Calculated properties

Crystal & Space group & Theory & Result \\
\hline
ScMgHfFe & P4mm & r²SCAN & number of electrons in occupied 3d states per Sc atom 2.0; mean energy of the filled scandium 3d states measured from the Fermi level -1.52 eV; number of electrons in occupied 5d states per Hf atom 3.3; mean energy of the filled hafnium 5d states measured from the Fermi level -2.08 eV; number of electrons in occupied 3d states per Fe atom 6.9; mean energy of the filled iron 3d states measured from the Fermi level -1.75 eV \\
CoCu & R-3m & r²SCAN & number of electrons in occupied 3d states per Co atom 7.8; mean energy of the filled cobalt 3d states measured from the Fermi level -2.70 eV; number of electrons in occupied 3d states per Cu atom 9.8; mean energy of the filled copper 3d states measured from the Fermi level -3.12 eV \\